Computed values

When an O vacancy (charge 0) in amorphous In-Ga-Zn oxide (In:Ga:Zn = 4:2:3) is calculated with DFT-r2SCAN (remark: not checked against measurements; a learned potential made the glass; with the core hole its sign may differ; some sites may ionize in a larger cell; some sites include a lasting rearrangement of the glass), the initial-state O 1s binding-energy shift (averaged over the O within 4 Å of the defect, relative to the same atoms without it, mean over 23 sites) is 0.03 eV, the initial-state O 1s binding-energy shift (averaged over the O within 4 Å of the defect, relative to the same atoms without it, lowest of 23 sites) is -0.17 eV, the initial-state O 1s binding-energy shift (averaged over the O within 4 Å of the defect, relative to the same atoms without it, highest of 23 sites) is 0.20 eV and the scatter (1σ) of the initial-state O 1s binding-energy shift (among 23 sites, each averaged over the O within 4 Å of the defect, relative to the same atoms without it) is 0.08 eV.
We ran DFT-r2SCAN on an O atom (neighbours Zn at 1.88 Å (which has 4 O), Zn at 1.91 Å (4 O), Zn at 1.93 Å (4 O); 2.98 Å from the defect) at an O vacancy (charge 0; the missing O was bonded to 2 In, 1 Ga and 1 Zn; nearest metals In at 2.3 Å, In at 2.4 Å, Zn at 2.5 Å, Ga at 3.0 Å and Zn at 3.2 Å) in a-InGaZnO (In:Ga:Zn = 2:1:3) (remark: not checked against measurements; a learned potential made the glass; with the core hole its sign may differ) and found that its initial-state O 1s binding-energy shift (relative to its element's mean in the defect-free film) is -0.62 eV and its initial-state O 1s binding-energy shift (relative to the same atom without the defect) is -0.49 eV.
When an O atom (bonded to 3 Ga; 3.68 Å from the defect) at interstitial H (charge +1; as a hydroxyl; nearest metals Ga at 2.5 Å, Zn at 2.6 Å, Ga at 3.2 Å, Zn at 3.3 Å and Ga at 3.3 Å) in amorphous Ga-Zn oxide (Ga:Zn = 2:1) is calculated with DFT-r2SCAN (remark: not checked against measurements; a learned potential made the glass; includes a lasting rearrangement of the glass; without the cell's charged background, about 0.2 eV higher per unit of positive charge; with the core hole its sign may differ), the initial-state O 1s binding-energy shift (relative to its element's mean in the defect-free film) is 0.77 eV and the initial-state O 1s binding-energy shift (relative to the same atom without the defect) is 0.09 eV.
When an O atom (bonded to 1 In and 2 Ga; 3.31 Å from the defect) at interstitial H (charge -1; as H on metal; nearest metals Ga at 1.8 Å, In at 2.0 Å, In at 2.7 Å, Ga at 3.2 Å and In at 3.4 Å) in amorphous In-Ga-O with In:Ga = 1:2 is calculated with DFT-r2SCAN (remark: not checked against measurements; a learned potential made the glass; usually not the lowest form at this charge; without the cell's charged background, about 0.2 eV higher per unit of positive charge; with the core hole its sign may differ), the initial-state O 1s binding-energy shift (relative to its element's mean in the defect-free film) is 0.42 eV and the initial-state O 1s binding-energy shift (relative to the same atom without the defect) is -0.03 eV.
When an O atom (bonded to 3 Ga; 3.26 Å from the defect) at interstitial H (charge +1; as a hydroxyl; nearest metals Ga at 2.3 Å, Ga at 2.6 Å, Ga at 2.8 Å, Ga at 2.8 Å and Ga at 2.8 Å) in amorphous In-Ga-O with In:Ga = 1:5 is calculated with DFT-r2SCAN (remark: not checked against measurements; a learned potential made the glass; without the cell's charged background, about 0.2 eV higher per unit of positive charge; with the core hole its sign may differ), the initial-state O 1s binding-energy shift (relative to its element's mean in the defect-free film) is 0.59 eV and the initial-state O 1s binding-energy shift (relative to the same atom without the defect) is 0.19 eV.
We ran DFT-r2SCAN on an O atom (bonded to 3 In; to 3 In and 1 Ga without the defect; 3.34 Å from the defect) at interstitial H (charge +1; as a hydroxyl; nearest metals Ga at 2.3 Å, In at 2.4 Å, Ga at 2.6 Å, In at 3.0 Å and In at 3.4 Å) in amorphous In-Ga-O with In:Ga = 2:1 (remark: not checked against measurements; a learned potential made the glass; without the cell's charged background, about 0.2 eV higher per unit of positive charge; with the core hole its sign may differ) and found that its initial-state O 1s binding-energy shift (relative to its element's mean in the defect-free film) is -0.12 eV and its initial-state O 1s binding-energy shift (relative to the same atom without the defect) is -0.07 eV.
When an O atom (bonded to 1 In, 1 Ga and 2 Zn; 2.99 Å from the defect) at an O vacancy with one H 3.6 Å away (charge -1; as H on metal; the missing O was bonded to 2 In and 1 Zn; the metals nearest to the vacant site are In at 1.6 Å, In at 2.1 Å, In at 2.2 Å, Zn at 2.6 Å and Zn at 3.1 Å) in a-InGaZnO (In:Ga:Zn = 3:1:1) is calculated with DFT-r2SCAN (remark: not checked against measurements; a learned potential made the glass; it may ionize in a larger cell; metals trap two of the electrons, and in HSE06 such forms are almost never as stable as charge +1; without the cell's charged background, about 0.2 eV higher per unit of positive charge; with the core hole its sign may differ), the initial-state O 1s binding-energy shift (relative to its element's mean in the defect-free film) is 0.96 eV and the initial-state O 1s binding-energy shift (relative to the same atom without the defect) is 0.14 eV.
We ran DFT-r2SCAN on an O atom (bonded to 1 Ga and 2 Zn; 2.98 Å from the defect) at an O vacancy holding one H (charge -1; as H on metal; the missing O was bonded to 1 Ga and 3 Zn; nearest metals Ga at 1.6 Å, Zn at 1.8 Å, Zn at 2.1 Å, Zn at 2.7 Å and Ga at 3.2 Å) in amorphous Ga-Zn-O with Ga:Zn = 1:5 (remark: not checked against measurements; a learned potential made the glass; metals trap two of the electrons, and in HSE06 such forms are almost never as stable as charge +1; without the cell's charged background, about 0.2 eV higher per unit of positive charge; with the core hole its sign may differ) and found that its initial-state O 1s binding-energy shift (relative to its element's mean in the defect-free film) is -0.34 eV and its initial-state O 1s binding-energy shift (relative to the same atom without the defect) is -0.06 eV.
We ran DFT-r2SCAN on an O atom (bonded to 2 Ga and 1 Zn; 3.89 Å from the defect) at interstitial H (charge -1; as a hydroxyl; nearest metals Zn at 2.5 Å, Ga at 2.5 Å, Ga at 2.6 Å, Ga at 2.6 Å and Ga at 2.8 Å) in amorphous Ga-Zn-O with Ga:Zn = 5:1 (remark: not checked against measurements; a learned potential made the glass; metals trap two of the electrons; without the cell's charged background, about 0.2 eV higher per unit of positive charge; with the core hole its sign may differ) and found that its initial-state O 1s binding-energy shift (relative to its element's mean in the defect-free film) is -0.06 eV and its initial-state O 1s binding-energy shift (relative to the same atom without the defect) is -0.09 eV.
We ran DFT-r2SCAN on an O atom (bonded to 4 Zn; 2.81 Å from the defect) at interstitial H (charge -1; as a hydroxyl; nearest metals Zn at 2.3 Å, Zn at 2.3 Å, Zn at 2.5 Å, Zn at 2.5 Å and In at 2.6 Å) in amorphous In-Zn oxide (In:Zn = 1:5) (remark: not checked against measurements; a learned potential made the glass; it may ionize in a larger cell; metals trap two of the electrons, and in HSE06 such forms are almost never as stable as charge +1; without the cell's charged background, about 0.2 eV higher per unit of positive charge; with the core hole its sign may differ) and found that its initial-state O 1s binding-energy shift (relative to its element's mean in the defect-free film) is 0.45 eV and its initial-state O 1s binding-energy shift (relative to the same atom without the defect) is 0.04 eV.
We ran DFT-r2SCAN on an O atom (bonded to 3 In; 3.46 Å from the defect) at an O vacancy holding one H (charge -1; as H on metal; the missing O was bonded to 3 In; nearest metals In at 1.7 Å, In at 1.9 Å, In at 2.3 Å, Zn at 3.0 Å and In at 3.8 Å) in amorphous In-Zn oxide (In:Zn = 5:1) (remark: not checked against measurements; a learned potential made the glass; it may ionize in a larger cell; metals trap two of the electrons, and in HSE06 such forms are almost never as stable as charge +1; without the cell's charged background, about 0.2 eV higher per unit of positive charge; with the core hole its sign may differ) and found that its initial-state O 1s binding-energy shift (relative to its element's mean in the defect-free film) is -0.21 eV and its initial-state O 1s binding-energy shift (relative to the same atom without the defect) is -0.03 eV.
When an O atom (bonded to 4 In; to 3 In without the defect; 3.80 Å from the defect) at an O vacancy with one H 2.1 Å away (charge -1; as H on metal; the missing O was bonded to 3 In and 1 Zn; the metals nearest to the vacant site are In at 1.6 Å, In at 1.8 Å, Zn at 2.4 Å, In at 2.8 Å and In at 3.5 Å) in a-InGaZnO (In:Ga:Zn = 10:1:1) is calculated with DFT-r2SCAN (remark: not checked against measurements; a learned potential made the glass; it may ionize in a larger cell; metals trap two of the electrons, and in HSE06 such forms are almost never as stable as charge +1; without the cell's charged background, about 0.2 eV higher per unit of positive charge; with the core hole its sign may differ), the initial-state O 1s binding-energy shift (relative to its element's mean in the defect-free film) is 0.26 eV and the initial-state O 1s binding-energy shift (relative to the same atom without the defect) is 0.26 eV.
When an O atom (bonded to 2 Ga and 1 Zn; 2.89 Å from the defect) at interstitial H (charge +1; as a hydroxyl; nearest metals Ga at 2.4 Å, Ga at 2.5 Å, Ga at 2.6 Å, Zn at 2.9 Å and Zn at 3.1 Å) in amorphous Ga-Zn-O with Ga:Zn = 1:1 is calculated with DFT-r2SCAN (remark: not checked against measurements; a learned potential made the glass; includes a lasting rearrangement of the glass; without the cell's charged background, about 0.2 eV higher per unit of positive charge; with the core hole its sign may differ), the initial-state O 1s binding-energy shift (relative to its element's mean in the defect-free film) is 0.21 eV and the initial-state O 1s binding-energy shift (relative to the same atom without the defect) is -0.21 eV.
When an O atom (bonded to 1 Ga and 2 Zn; 3.94 Å from the defect) at an O vacancy holding one H (charge +1; as H on metal; the missing O was bonded to 1 Ga and 2 Zn; nearest metals Zn at 1.8 Å, Ga at 1.8 Å, Ga at 2.8 Å, Zn at 2.9 Å and Zn at 3.4 Å) in a-InGaZnO (In:Ga:Zn = 1:3:6) is calculated with DFT-r2SCAN (remark: not checked against measurements; a learned potential made the glass; without the cell's charged background, about 0.2 eV higher per unit of positive charge; with the core hole its sign may differ), the initial-state O 1s binding-energy shift (relative to its element's mean in the defect-free film) is -0.07 eV and the initial-state O 1s binding-energy shift (relative to the same atom without the defect) is -0.05 eV.
When an O atom (bonded to 3 In and 1 Zn; 2.87 Å from the defect) at interstitial H (charge -1; as H on metal; nearest metals Zn at 1.7 Å, In at 2.1 Å, In at 2.2 Å, In at 3.0 Å and In at 3.0 Å) in amorphous In-Zn-O with In:Zn = 2:1 is calculated with DFT-r2SCAN (remark: not checked against measurements; a learned potential made the glass; usually not the lowest form at this charge; without the cell's charged background, about 0.2 eV higher per unit of positive charge; with the core hole its sign may differ), the initial-state O 1s binding-energy shift (relative to its element's mean in the defect-free film) is 0.48 eV and the initial-state O 1s binding-energy shift (relative to the same atom without the defect) is -0.01 eV.
When an O atom (bonded to 2 Ga and 1 Zn; 3.00 Å from the defect) at an O vacancy with one H 2.6 Å away (charge -1; as H on metal; the missing O was bonded to 4 Zn; the metals nearest to the vacant site are Zn at 1.5 Å, Zn at 1.6 Å, Zn at 1.8 Å, Zn at 2.1 Å and Zn at 3.5 Å) in amorphous Ga-Zn-O with Ga:Zn = 1:2 is calculated with DFT-r2SCAN (remark: not checked against measurements; a learned potential made the glass; metals trap two of the electrons, and in HSE06 such forms are almost never as stable as charge +1; without the cell's charged background, about 0.2 eV higher per unit of positive charge; with the core hole its sign may differ), the initial-state O 1s binding-energy shift (relative to its element's mean in the defect-free film) is -0.17 eV and the initial-state O 1s binding-energy shift (relative to the same atom without the defect) is -0.20 eV.
When an O atom (bonded to 2 Ga and 1 Zn; 2.93 Å from the defect) at interstitial H (charge -1; as H on metal; nearest metals In at 1.7 Å, Ga at 2.6 Å, In at 2.7 Å, Ga at 2.8 Å and Zn at 2.8 Å) in amorphous In-Ga-Zn oxide (In:Ga:Zn = 1:4:1) is calculated with DFT-r2SCAN (remark: not checked against measurements; a learned potential made the glass; usually not the lowest form at this charge; without the cell's charged background, about 0.2 eV higher per unit of positive charge; with the core hole its sign may differ), the initial-state O 1s binding-energy shift (relative to its element's mean in the defect-free film) is 0.07 eV and the initial-state O 1s binding-energy shift (relative to the same atom without the defect) is -0.29 eV.
When an O atom (bonded to 2 In and 2 Zn; 2.91 Å from the defect) at an O vacancy holding one H (charge +1; as H on metal; the missing O was bonded to 1 In and 3 Zn; nearest metals Zn at 1.7 Å, Zn at 2.2 Å, In at 2.2 Å, Zn at 2.5 Å and Zn at 3.2 Å) in amorphous In-Zn-O with In:Zn = 1:3 is calculated with DFT-r2SCAN (remark: not checked against measurements; a learned potential made the glass; without the cell's charged background, about 0.2 eV higher per unit of positive charge; with the core hole its sign may differ), the initial-state O 1s binding-energy shift (relative to its element's mean in the defect-free film) is -0.21 eV and the initial-state O 1s binding-energy shift (relative to the same atom without the defect) is -0.20 eV.
We ran DFT-r2SCAN on an O atom (bonded to 2 In and 1 Ga; 3.91 Å from the defect) at interstitial H (charge +1; as a hydroxyl; nearest metals Ga at 2.4 Å, Ga at 2.7 Å, In at 2.8 Å, In at 2.8 Å and In at 2.8 Å) in amorphous In-Ga-O with In:Ga = 1:1 (remark: not checked against measurements; a learned potential made the glass; without the cell's charged background, about 0.2 eV higher per unit of positive charge; with the core hole its sign may differ) and found that its initial-state O 1s binding-energy shift (relative to its element's mean in the defect-free film) is -0.33 eV and its initial-state O 1s binding-energy shift (relative to the same atom without the defect) is 0.15 eV.
When an O atom (bonded to 1 In and 3 Zn; 3.16 Å from the defect) at an O vacancy holding one H (charge +1; as H on metal; the missing O was bonded to 2 In and 2 Zn; nearest metals Zn at 1.9 Å, In at 2.3 Å, Zn at 2.6 Å, In at 2.7 Å and Zn at 3.1 Å) in amorphous In-Zn oxide (In:Zn = 1:2) is calculated with DFT-r2SCAN (remark: not checked against measurements; a learned potential made the glass; without the cell's charged background, about 0.2 eV higher per unit of positive charge; with the core hole its sign may differ), the initial-state O 1s binding-energy shift (relative to its element's mean in the defect-free film) is 0.15 eV and the initial-state O 1s binding-energy shift (relative to the same atom without the defect) is 0.09 eV.
We ran DFT-r2SCAN on an O atom (bonded to 4 In; 3.26 Å from the defect) at an O vacancy (charge 0; the missing O was bonded to 4 In; nearest metals In at 2.0 Å, In at 2.2 Å, In at 2.5 Å, In at 2.5 Å and In at 3.4 Å) in amorphous In2O3 (remark: not checked against measurements; a learned potential made the glass; it may ionize in a larger cell; with the core hole its sign may differ) and found that its initial-state O 1s binding-energy shift (relative to its element's mean in the defect-free film) is 0.02 eV and its initial-state O 1s binding-energy shift (relative to the same atom without the defect) is 0.08 eV.
When an O atom (bonded to 1 In, 1 Ga and 2 Zn; 3.88 Å from the defect) at interstitial H (charge -1; as H on metal; nearest metals In at 1.8 Å, Zn at 2.0 Å, In at 2.6 Å, Ga at 3.0 Å and Ga at 3.2 Å) in amorphous In-Ga-Zn oxide (In:Ga:Zn = 4:1:1) is calculated with DFT-r2SCAN (remark: not checked against measurements; a learned potential made the glass; usually not the lowest form at this charge; without the cell's charged background, about 0.2 eV higher per unit of positive charge; with the core hole its sign may differ), the initial-state O 1s binding-energy shift (relative to its element's mean in the defect-free film) is -0.17 eV and the initial-state O 1s binding-energy shift (relative to the same atom without the defect) is -0.11 eV.
We ran DFT-r2SCAN on an O atom (bonded to 2 In and 1 Ga; 2.97 Å from the defect) at an O vacancy holding one H (charge -1; as H on metal; the missing O was bonded to 1 In and 2 Ga; nearest metals Ga at 1.7 Å, Ga at 1.8 Å, In at 2.4 Å, Zn at 2.8 Å and Zn at 3.2 Å) in amorphous InGaZnO4 (a-InGaZnO4) (remark: not checked against measurements; a learned potential made the glass; metals trap two of the electrons, and in HSE06 such forms are almost never as stable as charge +1; without the cell's charged background, about 0.2 eV higher per unit of positive charge; with the core hole its sign may differ) and found that its initial-state O 1s binding-energy shift (relative to its element's mean in the defect-free film) is -0.75 eV and its initial-state O 1s binding-energy shift (relative to the same atom without the defect) is -0.17 eV.
We ran DFT-r2SCAN on an O atom (bonded to 1 In and 2 Ga; to 2 In and 2 Ga without the defect; 3.83 Å from the defect) at interstitial H (charge +1; as a hydroxyl; nearest metals Zn at 2.5 Å, Ga at 2.6 Å, In at 2.6 Å, In at 2.7 Å and In at 2.7 Å) in amorphous In-Ga-Zn oxide (In:Ga:Zn = 2:3:1) (remark: not checked against measurements; a learned potential made the glass; without the cell's charged background, about 0.2 eV higher per unit of positive charge; with the core hole its sign may differ) and found that its initial-state O 1s binding-energy shift (relative to its element's mean in the defect-free film) is 0.54 eV and its initial-state O 1s binding-energy shift (relative to the same atom without the defect) is -0.05 eV.
When an O atom (neighbours Ga at 1.81 Å (which has 4 O), Ga at 1.85 Å (4 O), Ga at 2.01 Å (4 O); 2.46 Å from the defect) at an O vacancy with one H 2.1 Å away (charge -1; as H on metal; the missing O was bonded to 3 Ga; the metals nearest to the vacant site are Ga at 1.4 Å, Ga at 1.6 Å, Ga at 2.2 Å, Ga at 3.2 Å and Ga at 3.6 Å) in amorphous Ga2O3 (a-Ga2O3) is calculated with DFT-r2SCAN (remark: not checked against measurements; a learned potential made the glass; metals trap two of the electrons; without the cell's charged background, about 0.2 eV higher per unit of positive charge; with the core hole its sign may differ), the initial-state O 1s binding-energy shift (relative to its element's mean in the defect-free film) is -0.45 eV and the initial-state O 1s binding-energy shift (relative to the same atom without the defect) is -0.72 eV.
When an O atom (bonded to 3 In and 1 Ga; 2.59 Å from the defect) at an O vacancy holding one H (charge -1; as H on metal; the missing O was bonded to 1 In, 2 Ga and 1 Zn; nearest metals Ga at 1.6 Å, Ga at 1.6 Å, Zn at 2.1 Å, In at 2.1 Å and In at 3.7 Å) in a-InGaZnO (In:Ga:Zn = 2:1:1) is calculated with DFT-r2SCAN (remark: not checked against measurements; a learned potential made the glass; it may ionize in a larger cell; metals trap two of the electrons, and in HSE06 such forms are almost never as stable as charge +1; without the cell's charged background, about 0.2 eV higher per unit of positive charge; with the core hole its sign may differ), the initial-state O 1s binding-energy shift (relative to its element's mean in the defect-free film) is 0.87 eV and the initial-state O 1s binding-energy shift (relative to the same atom without the defect) is -0.21 eV.
When an O atom (bonded to 3 In and 1 Zn; 2.70 Å from the defect) at an O vacancy with one H 2.5 Å away (charge -1; as H on metal; the missing O was bonded to 2 In and 2 Zn; the metals nearest to the vacant site are In at 1.6 Å, In at 1.9 Å, In at 2.5 Å, Zn at 2.5 Å and Zn at 2.8 Å) in a-InGaZnO (In:Ga:Zn = 5:1:6) is calculated with DFT-r2SCAN (remark: not checked against measurements; a learned potential made the glass; it may ionize in a larger cell; metals trap two of the electrons, and in HSE06 such forms are almost never as stable as charge +1; includes a lasting rearrangement of the glass; without the cell's charged background, about 0.2 eV higher per unit of positive charge; with the core hole its sign may differ), the initial-state O 1s binding-energy shift (relative to its element's mean in the defect-free film) is -0.41 eV and the initial-state O 1s binding-energy shift (relative to the same atom without the defect) is -0.12 eV.
We ran DFT-r2SCAN on an O atom (bonded to 1 In and 3 Zn; 3.47 Å from the defect) at an O vacancy (charge 0; the missing O was bonded to 1 In, 1 Ga and 1 Zn; nearest metals Ga at 1.7 Å, Zn at 1.8 Å, Zn at 2.6 Å, In at 2.9 Å and Ga at 3.7 Å) in a-InGaZnO (In:Ga:Zn = 2:1:2) (remark: not checked against measurements; a learned potential made the glass; with the core hole its sign may differ) and found that its initial-state O 1s binding-energy shift (relative to its element's mean in the defect-free film) is 0.14 eV and its initial-state O 1s binding-energy shift (relative to the same atom without the defect) is 0.03 eV.
When an O atom (bonded to 3 In and 1 Zn; to 3 In and 2 Zn without the defect; 1.50 Å from the defect) at an O vacancy (charge +2; the missing O was bonded to 2 In, 1 Ga and 1 Zn; nearest metals Ga at 2.0 Å, In at 2.1 Å, Zn at 2.2 Å, In at 2.2 Å and In at 3.4 Å) in a-InGaZnO (In:Ga:Zn = 3:2:1) is calculated with DFT-r2SCAN (remark: not checked against measurements; a learned potential made the glass; without the cell's charged background, about 0.2 eV higher per unit of positive charge; with the core hole its sign may differ), the initial-state O 1s binding-energy shift (relative to its element's mean in the defect-free film) is 0.09 eV and the initial-state O 1s binding-energy shift (relative to the same atom without the defect) is 0.52 eV.
We ran DFT-r2SCAN on an O atom (bonded to 2 In and 2 Zn; 2.87 Å from the defect) at an O vacancy holding one H (charge -1; as H on metal; the missing O was bonded to 3 In; nearest metals In at 1.9 Å, In at 2.2 Å, In at 2.2 Å, Zn at 3.5 Å and Zn at 3.5 Å) in a-InGaZnO (In:Ga:Zn = 3:1:2) (remark: not checked against measurements; a learned potential made the glass; it may ionize in a larger cell; metals trap two of the electrons, and in HSE06 such forms are almost never as stable as charge +1; includes a lasting rearrangement of the glass; without the cell's charged background, about 0.2 eV higher per unit of positive charge; with the core hole its sign may differ) and found that its initial-state O 1s binding-energy shift (relative to its element's mean in the defect-free film) is -0.15 eV and its initial-state O 1s binding-energy shift (relative to the same atom without the defect) is 0.05 eV.
When an O atom (bonded to 1 In and 2 Ga; 2.71 Å from the defect) at an O vacancy (charge +2; the missing O was bonded to 1 In and 2 Ga; nearest metals Ga at 2.0 Å, In at 2.4 Å, Ga at 3.0 Å, Ga at 3.1 Å and Ga at 3.2 Å) in a-InGaZnO (In:Ga:Zn = 1:2:1) is calculated with DFT-r2SCAN (remark: not checked against measurements; a learned potential made the glass; without the cell's charged background, about 0.2 eV higher per unit of positive charge; with the core hole its sign may differ), the initial-state O 1s binding-energy shift (relative to its element's mean in the defect-free film) is 0.04 eV and the initial-state O 1s binding-energy shift (relative to the same atom without the defect) is 0.43 eV.